Simulation summary

Calculations on the gas-phase dissociation IrCp(NMe3) → Ir(NMe3) + Cp with r²SCAN-D4//ωB97X-D3(BJ) (remark: not checked against measurements) yield a bond dissociation energy D_0 of 3.48 eV.
Calculations on CH3CH(CH3)CHC(CH3)CH3 adsorbed on Ru(10-15) with detailed balance with unit sticking on optB88-vdW//rev-vdW-DF2 (remark: the same calculation in rev-vdW-DF2 missed its lab check on binding energies) yield a log10 k_des (s⁻¹) at 200 °C of -1.7, a log10 k_des (s⁻¹) at 300 °C of 1.9 and a log10 k_des (s⁻¹) at 400 °C of 4.4.
Calculations on a Zn atom (bonded to 4 O; 3.63 Å from the defect) at an O vacancy (charge 0; the missing O was bonded to 1 In, 2 Ga and 1 Zn; nearest metals Ga at 1.7 Å, Ga at 1.7 Å, Zn at 1.8 Å, In at 2.7 Å and Ga at 3.2 Å) in amorphous oxide with a metal composition of In:Ga:Zn = 1:3:6 with r2SCAN meta-GGA (remark: not checked against measurements; a learned potential made the glass; with the core hole its sign may differ) yield an initial-state contribution to the Zn 1s binding energy shift from the average over Zn atoms in the defect-free film of 0.03 eV and an initial-state ΔBE(Zn 1s) vs. the same atom without the defect of 0.11 eV.
With HSE06 on r²SCAN geometries, we obtain for an In atom (bonded to 6 O; 3.61 Å from the defect) at an O vacancy holding two H (charge +2; as one H on metal and a hydroxyl; the missing O was bonded to 2 In, 1 Ga and 1 Zn; nearest metals Ga at 1.7 Å, In at 2.2 Å, Zn at 2.6 Å, In at 2.7 Å and Ga at 3.7 Å) in amorphous In-Ga-Zn oxide (In:Ga:Zn = 1:3:2) (remark: such values missed their lab check, which had only other elements; a learned potential made the glass) an indium-115 quadrupolar coupling C_Q of 243 MHz.
With rev-vdW-DF2, we obtain for Al(CH2CHCH2)(N(CH3)2)2 on the Al/Rh-terminated RhAl(110) surface (remark: this method missed its lab check) an E_ad (negative = bound) of -3.21 eV and a formation energy taking Al(s), CH4(g), NH3(g) and H2(g) as the reference states of 3.45 eV.
With HISS, we obtain for Zr on Hf's site next to interstitial H in monoclinic HfO2 (space group P21/c) (net spin 1 μB at charge 0 and 0 μB at charge -1, in a metastable form at charge 0) (remark: one charge is never the lowest (negative U); one vibration describes it poorly; such barriers missed their lab check, and real ones can be far lower) a classical electron-capture energy barrier from the crossing of the configuration-coordinate curves, initial charge 0 of 0.27 eV and a Marcus barrier for conduction-band electron capture by the 0 charge state of 0.22 eV.
With r²SCAN+rVV10 on rev-vdW-DF2 geometries, we obtain for an ordered monolayer of the carboxylic acid C12H24O2 (R-COOH → RCOO* + ½ H2, R = undecyl) on clean Co(0001) (3.81 molecules per nm², 1 per cell) (remark: not checked against measurements) a per-molecule reaction energy ΔE_r (from the uncoated surface and gaseous reactant, ΔE_r < 0 favorable) of -1.94 eV and a Φ_bare of 5.12 eV.
With HSE06+rVV10 on r²SCAN+rVV10 geometries, we obtain for one Ru adatom on free-standing graphene with an isolated C vacancy at a biaxial tensile strain of 4% (remark: the same calculation in r2SCAN+rVV10 missed its lab check) an E_b at the lowest-energy site, relative to the free atom (positive = bound) of 9.18 eV, a penetration transition-state energy vs. free atom of -7.04 eV, an energy at the global minimum site vs. adatom on the pristine sheet of -7.30 eV and an energy at the top of the pass-through path measured from the adatom state on the pristine monolayer of -5.17 eV.
With r²SCAN+rVV10, we obtain for an F atom (bonded to W, and to Al of the surface; F-W 2.18 Å, F-surface Al 1.80 Å; one of 2 alike) of intact adsorbed WF6 on bare NiAl(110) (coverage 1.08 per nm²) (remark: partly dissociated, with a bond stretched by over 18%; may be in another magnetic state; at best metastable, as a reacted form is lower) a Δz above the uppermost heavy atom of the adsorbate-free surface of 1.8 Å.
Calculations on an O atom (neighbours Ga at 2.02 Å (which has 5 O), In at 2.08 Å (5 O), In at 2.10 Å (5 O), Zn at 2.40 Å (5 O); 2.55 Å from the defect) at an O vacancy holding one H (charge -1; as H on metal; the missing O was bonded to 1 In, 1 Ga and 1 Zn; nearest metals In at 1.6 Å, Ga at 1.7 Å, Zn at 2.5 Å, Zn at 2.7 Å and Ga at 3.7 Å) in a-InGaZnO4 with r2SCAN meta-GGA (remark: not checked against measurements; a learned potential made the glass; metals trap two of the electrons, and in HSE06 such forms are almost never as stable as charge +1; without the cell's charged background, about 0.2 eV higher per unit of positive charge; with the core hole its sign may differ) yield an initial-state contribution to the O 1s binding energy shift from the average over O atoms in the defect-free film of -0.24 eV and an initial-state ΔBE(O 1s) vs. the same atom without the defect of -1.04 eV.
With ωB97M-V//ωB97X-D3(BJ), we obtain for the gas-phase reaction TiCl4 + Si(CH3)(OSiH3)3 → Ti(CH3)Cl3 + SiCl(OSiH3)3 (second reactant: a molecular model of a methyl; surface modeled: a low-k organosilicate) (remark: not checked against measurements) a heat of reaction ΔH at 298 K of 56.6 kJ mol⁻¹, a reaction Gibbs free energy (T = 100 °C, p = 1 bar) of 41.9 kJ mol⁻¹, a reaction Gibbs free energy (T = 200 °C, p = 1 bar) of 38.6 kJ mol⁻¹, a reaction Gibbs free energy (T = 300 °C, p = 1 bar) of 35.3 kJ mol⁻¹ and a reaction Gibbs free energy (T = 400 °C, p = 1 bar) of 32.1 kJ mol⁻¹.
Calculations on the etch reaction LaF3(s) + CH3SH(g) → LaF2(SCH3)(g) + HF(g) of crystalline LaF3 (space group P-3c1) with RPBE//r²SCAN+rVV10 (remark: only r2SCAN+rVV10 has a lab check's verdict) yield an overall reaction energy, normalised to the number of atoms removed of 3.40 eV.
With r²SCAN+rVV10, we obtain for a full inhibitor layer of 3-hexyne (bound by hexyne → C6H9* + ½ H2) on clean W(110) (1.48 nm² cell, 3.4 molecules per nm²) a largest opening diameter after removal of the most weakly bound molecule of 3.5 Å, a fractional coverage based on van der Waals radii of 0.96, a maximum opening diameter of 1.0 Å and a mean z_top of the molecules above the surface of 4.8 Å.
Calculations on an O atom (neighbours Ga at 1.89 Å (which has 4 O), Ga at 1.89 Å (4 O), Ga at 1.90 Å (4 O); 2.45 Å from the defect) at an O vacancy (charge +1; the missing O was bonded to 3 Ga; nearest metals Ga at 1.8 Å, Ga at 2.0 Å, Ga at 2.3 Å, Ga at 3.2 Å and Ga at 3.7 Å) in amorphous gallium zinc oxide with an atomic Ga:Zn ratio of 5:1 with LAK on r²SCAN geometries (remark: not checked against measurements; a learned potential made the glass; this form is never the stable one in HSE06) yield a one-third of the trace of the ¹⁷O hyperfine tensor of -83.0 MHz, a ¹⁷O hyperfine coupling A_xx (smallest-magnitude principal value) of -73.0 MHz, a principal value of A(¹⁷O) with the second-largest magnitude of -74.0 MHz and a largest-magnitude principal component of the oxygen-17 hyperfine interaction of -104 MHz.
Calculations on the reaction MoCl5 → MoCl4* + Cl* at a full inhibitor layer of pyrrole (bound by pyrrole + OH* → C4H4N* + H2O; 2.7 per nm²) on a-Al2O3 with an OH site density of 7.2 sites/nm² (1.11 nm² cell, gas at 10 Pa) with transition-state theory on optB88-vdW//r²SCAN+rVV10 (remark: not checked against measurements; one patch of a glass that a learned potential made; the slab has a lower form; with estimated vibrations) yield a log10 of the forward rate constant from the adsorbed state (s⁻¹) at 400 °C of 5.4.
Calculations on interstitial H in a stack of amorphous Al2O3 between TiN(001) electrodes (7.4 Å from the electrode's outer plane at interface 1, in the amorphous Al2O3, 8.6×10¹³ per cm²) with LAK (remark: one site in one model; includes a wider rearrangement of the stack; only one void was searched; not checked against measurements) yield an E_form (E_F = electrode Fermi level, μ referenced to molecular H2) of -0.46 eV.
Calculations on the N-decorated Σ7(321)/[-111] STGB in fcc-Rh (interstitial, 3.7 solute atoms per nm²) with LAK + Landauer transport (remark: the same calculation in r2SCAN missed its lab check on pure metals' clean boundaries; may not be converged) yield an additional specific resistance due to the solute of 0.012 fΩ m², an area-specific resistance of 0.507 fΩ m², an average reflection probability R of 54.1 % and a Landauer conductance per unit area of 1.067 ×10¹⁵ S/m².
Calculations on 4H-SiC (P63mc) with Ge on 1.56% of the C sites (7.6×10²⁰ cm⁻³) (periodic array of neutral dopants, site beside 4 Si (quasi-cubic), at the undoped r2SCAN lattice, site symmetry 3m, no spin-orbit coupling) with LAK on r²SCAN geometries (remark: not checked against measurements; another form is close in energy, and other methods may prefer it) yield a doping-induced shift of the lowest level of the split conduction band edge of -0.070 eV, a Bloch spectral weight of the lowest-lying level of the split CB edge of 21 %, a ΔE of the second-lowest split CBM level (doped minus undoped) of -0.012 eV, a spectral weight of the first excited sublevel of the split conduction band minimum (CBM) of 58 %, a dopant-induced energy shift of the third-lowest level arising from conduction-band-edge splitting of 0.083 eV and a spectral weight of the third-lowest level into which the conduction band edge splits of 11 %.
With r²SCAN+rVV10, we obtain for pseudomorphic Ta on single-layer MoS2 (2 monolayers) a work function of 4.59 eV, a min. distance, first deposited layer to substrate sulfur atoms of 2.49 Å, a q_Bader per atom (first layer) of 0.65 e, an absolute Hirshfeld spin moment per atom of the top layer of 0.49 μ_B and a first moment of the top layer's d-projected DOS relative to E_F of 1.12 eV.
Calculations on an O vacancy near the interface of Hf0.5Zr0.5O2/SiO2 on Si(001) (2.3 Å into the amorphous SiO2 from interface 3, the second interface of SiO2 with Hf0.5Zr0.5O2, at a site bonded to 2 Si) with TASK (remark: one site in one model; one charge is only metastable; not converged with the cell's size; the same calculation in HSE06 missed its lab check) yield a (+1/0) charge transition level above the Si VBM of -1.49 eV.
With PBEsol (partly with r²SCAN force constants) + T-matrix and Boltzmann transport, we obtain for interstitial O in AlSb (space group F-43m) (charge -2, no free-carrier scattering, 1e20 defects/cm³, 300 K, relaxation-time approximation) (remark: the same calculation in r2SCAN missed its lab check on dopants that give free carriers; the defect's scattering is probably a little low) a frequency at which the cumulative κ_L reaches 50% of its total of 0.85 THz and a mean free path below which phonons carry 50% of the heat of 620 nm.
Calculations on one impact of a neutral 15 eV Ar atom on single-layer MoS2 (incident along the normal, on a line that passes 1.44 Å from S at the top and 1.89 Å from S at the top, slab at 0 K) with r²SCAN molecular dynamics (remark: one trajectory, not a mean) yield a maximum penetration depth of Ar below the topmost surface atom (negative if above it) of -0.49 Å, a projectile–Mo d_min over the whole run of 2.66 Å, a projectile–S d_min over the whole run of 2.01 Å, a peak recoil kinetic energy of any single S atom in the slab of 1.59 eV and a peak recoil kinetic energy of any single Mo atom in the slab of 2.04 eV.
With PBE0-D3(BJ)//ωB97X-D3(BJ), we obtain for the process CdI2(g) + e⁻ → CdI(g) + I⁺(g) + 2e⁻ (remark: not checked against measurements) a thermochemical threshold at 0 K of 13.23 eV.
Calculations on a carbon atom occupying an oxygen lattice site in rutile O2Sn (charge -1, spin 1/2, about C2v symmetry, nucleus: O with 3 Sn at 2.07 Å, 3.42 Å from the atom with the most spin, mean of 2 alike) with r²SCAN on HSE06 geometries yield a ¹⁷O C_Q of 6.30 MHz and a ∫(ρ↑ − ρ↓) dV over the atom's Voronoi cell of 0.009 electrons.
Calculations on oxygen at a Σ = 19 (331)[1-10] symmetrical tilt boundary in an fcc copper bicrystal (one solute atom per 1.11 nm²) with r2SCAN meta-GGA (remark: not checked against measurements) yield an E_seg^FS (interstitial site in bulk Cu → most stable site on either fracture surface, negative = bound) of -2.15 eV.
Calculations on B-doped Mo(100) (one substitutional dopant, site 4.6 Å below the surface) with rev-vdW-DF2 yield a signed vertical distance of B above the clean slab's top atoms of -4.56 Å, a distance of B from the ideal lattice position of 0.51 Å, a minimum B–Mo interatomic distance of 2.40 Å, a Bader charge on B of -0.68 e and a maximum displacement of the host atoms of 0.11 Å.
With B2GP-PLYP-D3(BJ)//ωB97X-D3(BJ), we obtain for the gas-phase dissociation C2H5I → CH3CHI + H (parent molecule: iodoethane) (remark: not checked against measurements) a bond dissociation energy D_0 of 4.10 eV.
With r²SCAN+rVV10, we obtain for a surface O atom (bonded to Si, and to In of the adsorbate; 1.6 Å below the adsorbate-free surface's top heavy atom) beside the adsorbed product of the step O-H* + (O)2InMe* → (O)3In* + CH4 (earlier: InMe3 binds at O-H and loses Me as CH4, then the grafted group loses Me as CH4 to another O-H) on SiO2 (amorphous, 4.1 surface OH per nm²) (coverage 0.69 per nm²) (remark: one small patch, and a learned potential made the glass; the surface is metastable, as it has a lower form; the product may have lower forms) an interatomic distance between bonded O and Si atoms of 1.60 Å and a surface–adsorbate O–In bond length of 2.01 Å.
Calculations on the aqueous cleavage of the Si-N bond of Si(NHSiH3)2F-NHSiH3 (a cluster model of silicon nitride) by water (3 further explicit waters, in pure water, associative path) with B3LYP-D4/C-PCM (remark: this method missed its lab check; ωB97M-V's Si-N barriers are far below those from measured etch rates) yield a G(top) − G(bottom) at 25 °C for the two points that set the ωB97M-V barrier of 76.3 kJ mol⁻¹.
With rev-vdW-DF2, we obtain for solid-phase Mo(C6H6)2 (molecular crystal, space group Pa-3, 4 formula units per primitive cell, hypothetical packing copied from the Cr analogue) (remark: the crystal wasn't fully relaxed) a ρ_calc of 1.881 g/cc, a lattice constant of 9.62 Å and a Γ-point frequency of the lowest optical branch of 41 cm^-1.
Calculations on a near-interface N dangling bond with three Ga back bonds for SiO2 on polar-oriented GaN (0.8 Å into the GaN from interface 2, the N face, (000-1), of GaN against SiO2, total charge 0, reaction: N• + H2 → N-H + H) with HSE06 hybrid DFT (remark: one path at one site in one model; the reactants have a lower arrangement; not checked against measurements) yield a ΔE‡ (forward) of 0.05 eV and an E_FS − E_IS of -0.71 eV.
Calculations on ThCr2Si2-type BaRh2As2 (space group I4/mmm) (r2SCAN structure) with r²SCAN + Boltzmann transport with a constant relaxation time (remark: this method missed its lab check on Hall coefficients for a constant mean free path; the mean Hall coefficient's sign depends on the scattering that is assumed) yield a normal Hall coefficient at 295 K (low field along a, negative for n-type conduction) of 0.042 ×10⁻¹⁰ m³/C, an ordinary weak-field Hall coefficient at 295 K with the field along the c axis (negative for electron-like carriers) of 0.541 ×10⁻¹⁰ m³/C and a directionally averaged low-field Hall coefficient R_0 at T = 295 K of 0.209 ×10⁻¹⁰ m³/C.